DFT results

r2SCAN run on orthorhombic AlLaZn₂ (Cmcm, No. 63) finished: interband imaginary permittivity ε″ at 3 eV = 15, interband imaginary permittivity ε″ at 5 eV = 6.6